compound & symmetry & case & method & density of states within about 0.4 eV of the Fermi energy [states/eV per atom] & elastic strain energy [meV per atom] & average in-plane normal stress (+ tensile, − compressive) [GPa] \\
\hline
TaAlSi & P21/m & +0.75% biaxial strain in the (010) plane & r2SCAN & 0.340 & 1.052 & 1.635 \\